{"formula": "Al2Ca2O5", "sg": "Pbam", "experimental value": "Al2Ca2O5 (Ima2): density = 3.481 g/cm³ (X-ray density)", "xc": "r²SCAN", "density [g/cm³]": 3.63, "energy above competing phases [meV/atom]": 66, "cohesive energy [eV/atom]": 6.08}
{"formula": "KCs2", "sg": "I4/mcm", "xc": "r²SCAN", "density [g/cm³]": 1.51, "energy above competing phases [meV/atom]": 16, "cohesive energy [eV/atom]": 0.73}
{"formula": "Li2CaHgAl6Si6O24", "sg": "P-3", "xc": "r²SCAN", "density [g/cm³]": 3.20, "energy above competing phases [meV/atom]": 48, "cohesive energy [eV/atom]": 6.05}
{"formula": "BiSn2Ir3VTaZr", "sg": "Cm", "xc": "r²SCAN", "density [g/cm³]": 12.29, "cohesive energy [eV/atom]": 5.95}
{"formula": "Mg4SnAs4", "sg": "Cmcm", "xc": "r2SCAN+rVV10", "density [g/cm³]": 3.81, "cohesive energy [eV/atom]": 3.10}
{"formula": "Pb2Se3", "sg": "R-3m", "xc": "r2SCAN+rVV10", "density [g/cm³]": 7.91, "energy above competing phases [meV/atom]": 184, "cohesive energy [eV/atom]": 3.21, "states at Fermi level [per eV per atom]": 0.50}
{"formula": "MoSi14PN32", "sg": "P1", "xc": "r²SCAN", "density [g/cm³]": 4.48, "energy above competing phases [meV/atom]": 461, "cohesive energy [eV/atom]": 5.22}
{"formula": "TaSn5O8", "sg": "P-4b2", "xc": "r²SCAN", "density [g/cm³]": 6.21, "cohesive energy [eV/atom]": 5.11, "states at Fermi level [per eV per atom]": 0.09}